Simulation summary

| crystal | space group | system | theory | remark | result |
|---|---|---|---|---|---|
| GeMnSc | I4/mmm | yttrium atom occupying a scandium lattice site, 1 in 10 | r2SCAN | - | density of states within about 0.4 eV of the Fermi level 0.728 states/eV per atom; spin polarisation near the Fermi level -24.50 %; net spin moment of the cell 40.57 μB; largest spin moment on one atom 3.964 μB |
| RuCu3Zn4 | P4/mmm | Al substituting for Zn, 1 in 16 | r2SCAN | - | density of states within about 0.4 eV of the Fermi level 0.359 states/eV per atom |
| BiPd4Pt | C2/m | lead atom occupying a bismuth lattice site, 1 in 6 | SOGGA | - | density of states within about 0.4 eV of the Fermi level 0.843 states/eV per atom |
| Al5Mo2Ru | P4/mmm | - | WC | - | density of states within about 0.4 eV of the Fermi level 0.721 states/eV per atom |
| Fe25Ir2 | I4/mmm | middle pair | PBEsol | - | density of states within about 0.4 eV of the Fermi level 1.571 states/eV per atom |
| GaNbZn2 | P4/mmm | - | HISS | - | density of states within about 0.4 eV of the Fermi level 0.167 states/eV per atom |
| La3Mg4Sc | P4/mmm | neutral lanthanum vacancy defect (next to 6 La and 8 Mg), 32-atom cell | AM05 | - | density of states within about 0.4 eV of the Fermi level 1.141 states/eV per atom |
| In2MgP2 | P63/mmc | tin atom occupying a phosphorus lattice site, 1 in 16 | r2SCAN | - | density of states within about 0.4 eV of the Fermi level 0.117 states/eV per atom |
| Hf4SiP | P4/mcc | Zr substituting for Hf, 1 in 16 | r2SCAN | - | density of states within about 0.4 eV of the Fermi level 0.360 states/eV per atom |
| BiPTe | Pnma | - | BEEF-vdW | - | density of states within about 0.4 eV of the Fermi level 0.213 states/eV per atom |
| CuGa3Ir4 | Fmmm | - | r²SCAN+SOC | - | density of states within about 0.4 eV of the Fermi level 0.371 states/eV per atom |
| ordered In0.6Ga0.4Te | C2/m | mercury atom occupying a gallium lattice site, 1 in 6 | r2SCAN | - | density of states within about 0.4 eV of the Fermi level 0.370 states/eV per atom |
| NTaW | P3m1 | neutral nitrogen interstitial, 27-atom cell | PBEsol | - | density of states within about 0.4 eV of the Fermi level 0.564 states/eV per atom |
| Ca2Pt6Si3 | P31m | arsenic atom occupying a silicon lattice site, 1 in 9 | HSE06 | - | density of states within about 0.4 eV of the Fermi level 0.297 states/eV per atom |
| CoMo3 | Pm-3n | nickel atom occupying a cobalt lattice site, 1 in 8 | LDA | - | density of states within about 0.4 eV of the Fermi level 1.223 states/eV per atom; spin polarisation near the Fermi level -8.05 %; net spin moment of the cell 5.718 μB; largest spin moment on one atom 0.605 μB |
| C2MoTa | P3 | zirconium atom occupying a tantalum lattice site (site 1 of 3), 1 in 9 | SCAN | - | density of states within about 0.4 eV of the Fermi level 0.299 states/eV per atom |
| D03 Fe3Ga | - | lead atom occupying a gallium lattice site, 1 in 8 | r2SCAN | - | density of states within about 0.4 eV of the Fermi level 0.754 states/eV per atom; spin polarisation near the Fermi level -55.97 %; largest spin moment on one atom 2.753 μB |
| NbRu2Zr | P4/mmm | molybdenum atom occupying a zirconium lattice site, 1 in 8 | PBEsol | - | density of states within about 0.4 eV of the Fermi level 0.665 states/eV per atom |
| Sr2Cu3O5 | Cmmm | - | LDA | - | density of states within about 0.4 eV of the Fermi level 0.284 states/eV per atom |
| AlNTi2 MAX phase | - | - | optB88-vdW | - | density of states within about 0.4 eV of the Fermi level 0.449 states/eV per atom |
| Al2La3O9Ti | Cmmm | - | HSE06 | doubtful: the run may have ended in a false, metastable or unconverged electronic or spin state | density of states within about 0.4 eV of the Fermi level 0.067 states/eV per atom; spin polarisation near the Fermi level 82.97 % |
| CaMg2Cu4 | I4/mmm | neutral Ca vacancy, 28-atom cell | r²SCAN+D3(BJ)-ATM | - | density of states within about 0.4 eV of the Fermi level 0.341 states/eV per atom |
| AlCeNiSi3 | Cmcm | - | HSE06 | doubtful: the average over energy may be far from the value at the Fermi level itself, and can even change the other way | density of states within about 0.4 eV of the Fermi level 0.375 states/eV per atom |
| NbPd12Sb2Zr | I4/mmm | - | SCAN+rVV10 | - | density of states within about 0.4 eV of the Fermi level 0.455 states/eV per atom |
| BaCaLa2Rh | P4/mmm | - | r2SCAN | - | density of states within about 0.4 eV of the Fermi level 0.967 states/eV per atom |
| MgPd2Cu | C2/m | - | PBEsol | - | density of states within about 0.4 eV of the Fermi level 0.239 states/eV per atom |
| Yb3Cu4Si4 | C2/m | neutral Yb vacancy (12-fold site), 33-atom cell | HSE06 | - | density of states within about 0.4 eV of the Fermi level 0.475 states/eV per atom |
| CoFe3Mn4Ni4Pd4 | P2/m | - | HSE06 | - | density of states within about 0.4 eV of the Fermi level 0.345 states/eV per atom; spin polarisation near the Fermi level -38.56 %; largest spin moment on one atom 3.838 μB |
| PtSrZn | Pnma | - | optB88-vdW | - | density of states within about 0.4 eV of the Fermi level 0.347 states/eV per atom |
| Al5Ba4GaSr | P-6m2 | zinc atom occupying a gallium lattice site, 1 in 4 | TM | - | density of states within about 0.4 eV of the Fermi level 0.670 states/eV per atom |
| Al2NP | P-4m2 | neutral P interstitial, 32-atom cell | r2SCAN | doubtful: the average over energy may be far from the value at the Fermi level itself, and can even change the other way | density of states within about 0.4 eV of the Fermi level 0.103 states/eV per atom |
| A15 IrV3 | - | antimony atom occupying a vanadium lattice site, 1 in 24 | PBEsol | - | density of states within about 0.4 eV of the Fermi level 0.837 states/eV per atom |